Q: What does r2SCAN molecular dynamics give for the recoil ejection of Br from the surface of p(2×2)-reconstructed Si(100) slab (initially adsorbate-free, tilted dimers) with HBr added at an areal density of 5.1 nm⁻² (kick along the outward normal to the Br atom, which has 1 Br-Si bond to the surface and is outermost, 1.18 nm² cell at 0 K, one trajectory after a recoil of 5.062 eV)?
A: The change in potential energy ΔU at t = 16.19 fs is 0.83 eV, the change in potential energy ΔU at t = 33.79 fs is 1.76 eV, the change in potential energy ΔU at t = 53.59 fs is 2.63 eV, the change in potential energy ΔU at t = 79.99 fs is 3.58 eV and the change in potential energy ΔU at t = 112.99 fs is 4.08 eV.

Q: What does r2SCAN molecular dynamics give for one impact of a neutral 15 eV He atom on bare W(100) (incident along the normal, on a line that passes 1.29 Å from W at the top and 1.64 Å from W at the top, slab at 0 K, depths below the host's highest atom, negative above it) (remark: one trajectory, not a mean)?
A: The change in potential energy ΔU at t = 100.8 fs is 2.17 eV.

Task: estimate the r2SCAN molecular dynamics result for one impact of a neutral 25 eV Ar atom on amorphous SiO2 with 1.4 free OH per nm² (incident along the normal, aimed at a point 0.1 Å from the highest Si atom, on a line that passes 1.28 Å from O at the top and 1.96 Å from H 0.1 Å above the top, slab at 0 K, depths below the host's highest atom, negative above it) (remark: one trajectory, not a mean; a learned potential made the glass).
Answer: change in potential energy ΔU at t = 65.8 fs 10.69 eV, change in potential energy ΔU at t = 80.8 fs 12.40 eV, change in potential energy ΔU at t = 95.8 fs 13.05 eV and change in potential energy ΔU at t = 136 fs 10.24 eV

Task: estimate the r2SCAN molecular dynamics result for one impact of a neutral 25 eV Ar atom on rearranged form of amorphous Si3N4 with F and NH (incident along the normal, aimed at a point 0.1 Å from the middle of the widest gap between the top atoms, on a line that passes 0.24 Å from H 1.7 Å below the top and 0.37 Å from N 2.5 Å below the top, slab at 0 K, depths below the host's highest atom, negative above it) (remark: the total energy wasn't well conserved; one trajectory, not a mean; a learned potential made the glass).
Answer: change in potential energy ΔU at t = 1.2 fs -0.05 eV, change in potential energy ΔU at t = 7.1 fs 0.03 eV, change in potential energy ΔU at t = 13 fs 1.08 eV, change in potential energy ΔU at t = 19.7 fs 5.28 eV, change in potential energy ΔU at t = 24.3 fs 8.23 eV and change in potential energy ΔU at t = 27.8 fs 7.93 eV

Q: What does r2SCAN molecular dynamics give for one impact of a neutral 15 eV Ar atom on monoclinic HfO₂(1̄11) after fluorination to a coverage of 18.3 F/nm² (incident along the normal, aimed at a point 0.1 Å from the highest Hf atom, on a line that passes 0.54 Å from F 1.8 Å above the top and 0.10 Å from Hf at the top, slab at 0 K, depths below the host's highest atom, negative above it) (remark: the total energy wasn't well conserved; one trajectory, not a mean)?
A: The change in potential energy ΔU at t = 1.3 fs is 0.00 eV, the change in potential energy ΔU at t = 8.9 fs is 0.13 eV, the change in potential energy ΔU at t = 16.7 fs is 1.70 eV, the change in potential energy ΔU at t = 23.8 fs is 5.48 eV, the change in potential energy ΔU at t = 28 fs is 5.87 eV and the change in potential energy ΔU at t = 44.1 fs is 6.38 eV.

Task: estimate the r2SCAN molecular dynamics result for one impact of a neutral 25 eV Cl atom on bare Cu(111) (incident along the normal, on a line that passes 0.71 Å from Cu at the top and 1.90 Å from Cu at the top, slab at 0 K, depths below the host's highest atom, negative above it) (remark: one trajectory, not a mean).
Answer: change in potential energy ΔU at t = 0.7 fs -1.76 eV, change in potential energy ΔU at t = 5.9 fs -2.72 eV, change in potential energy ΔU at t = 11 fs -3.17 eV, change in potential energy ΔU at t = 16.3 fs 3.83 eV, change in potential energy ΔU at t = 19.1 fs 10.86 eV and change in potential energy ΔU at t = 25.6 fs 1.72 eV

Task: estimate the r2SCAN molecular dynamics result for one impact of a neutral 30 eV Ar atom on graphite(0001) (incident along the normal, on a line that passes 0.70 Å from C at the top and 0.72 Å from C at the top, slab at 0 K, depths below the host's highest atom, negative above it) (remark: one trajectory, not a mean).
Answer: change in potential energy ΔU at t = 239.3 fs 10.64 eV

Task: estimate the r2SCAN molecular dynamics result for one impact of a neutral 6.8 eV Xe atom on clean Pt(111) (incident at 45° from the normal, on a line that passes 0.94 Å from Pt at the top and 1.90 Å from Pt at the top, slab at 0 K, depths below the host's highest atom, negative above it) (remark: one trajectory, not a mean).
Answer: change in potential energy ΔU at t = 387.1 fs 0.79 eV

Q: What does r2SCAN molecular dynamics give for one impact of a neutral 50 eV Ar atom on (2×1)-reconstructed Si₀.₅Ge₀.₅(100) surface with every dimer atom capped by a single Cl (incident along the normal, aimed at a point 0.1 Å from the middle of the widest gap between the top atoms, on a line that passes 1.85 Å from Ge 1.2 Å below the top and 0.23 Å from Ge 2.5 Å below the top, slab at 0 K, depths below the host's highest atom, negative above it) (remark: one trajectory, not a mean)?
A: The change in potential energy ΔU at t = 243.6 fs is 13.40 eV.

Q: What does r2SCAN molecular dynamics give for the recoil ejection of Ag from the surface of clean Ag(111) (kick along the outward normal to the Ag atom, which has 9 Ag-Ag bonds to the surface and is outermost, 0.86 nm² cell at 0 K, one trajectory after a recoil of 3.86 eV)?
A: The change in potential energy ΔU at t = 21.95 fs is 0.25 eV, the change in potential energy ΔU at t = 39.99 fs is 0.59 eV, the change in potential energy ΔU at t = 63.16 fs is 1.12 eV, the change in potential energy ΔU at t = 89.05 fs is 1.74 eV, the change in potential energy ΔU at t = 113.88 fs is 2.27 eV and the change in potential energy ΔU at t = 148.77 fs is 2.84 eV.